Calculated properties

formula & system & method & remark & result \\
\hline
amorphous Hf$_{x}$Si$_{1-x}$O$_{2}$ (x = 0.7) on top of 4H-SiC & - & r2SCAN & a learned potential made the glass & insulator density 6.655 g/cm³; insulator's optical permittivity 3.374 \\
C2/m TiO(001)/P$\bar{3}$m1 PtSe$_{2}$(0001) stack & - & r²SCAN+rVV10 & - & work of separation 1.43 J/m²; shortest distance across 2.46 Å; contact potential -2.13 eV \\
P2$_{1}$3 RuSi(110)/P$\bar{4}$m2 AlInAs$_{2}$(112) [zincblende (110)] stack & - & r²SCAN+rVV10 with HSE06 band edges & - & valence offset (film less substrate) 0.83 eV; conduction offset (film less substrate) 0.12 eV \\
substitutional In at the SiO$_{2}$/Si(111) interface, Si site, abrupt interface model & 1.95 × 10¹⁴ atoms per square centimeter & HSE06 & energies inside the insulator are largely the cost of charging the slab; an idealized interface; this method failed its lab check & energy relative to the main interface site (in place of Si, in the interior of Si) 0.41 eV; energy relative to the main interface site (in place of Si, in the third atomic layer of Si) 0.00 eV \\
Cu(110)/1L ZrS$_{3}$ & - & r²SCAN+rVV10 with HSE06 band edges & the sheet didn't stay whole; this method failed a lab check: a barrier's change between two contacts, against spectra & electron barrier 0.515 eV; hole barrier 1.509 eV \\
NiGe on N-terminated diamond(001) & - & r²SCAN with HSE06 band edges & this method failed its lab check & electron barrier 2.90 eV; hole barrier 2.40 eV \\
P6$_{3}$/mmc K$_{3}$As(10$\bar{1}$0)/P$\bar{4}$m2 InGaAs$_{2}$(100) [zincblende (110)] stack & - & r²SCAN+rVV10 & - & work of separation 0.69 J/m²; shortest distance across 2.40 Å; interface dipole -2.50 eV \\
Fm-3m Cs2GeF6(110) on Fd-3m C(110) & - & r²SCAN+rVV10 & - & shortest distance across 2.57 Å \\
Cu_i at the TiSi(111)/Si(001) interface & 1.12 × 10¹⁴ atoms per square centimeter & r2SCAN & another sort of site lies lower; a nearly equal site gives another shift; an idealized interface; this method failed its lab check & electron barrier 0.27 eV; hole barrier 0.51 eV \\
bilayer TaRuTe4 & - & r²SCAN+rVV10 & this method failed a lab check: work of separation & work of separation 0.355 J/m² \\
Fd-3m LaNi2(110) on F-43m AlAs(110) & - & r²SCAN+rVV10 with HSE06 band edges & this method failed a lab check: a barrier's change between two metals on one substrate & electron barrier 0.86 eV; hole barrier 1.12 eV \\
Zr$_{2}$Co on Ge(001) & - & r²SCAN with HSE06 band edges & this method failed its lab check & electron barrier 0.43 eV; hole barrier 0.22 eV \\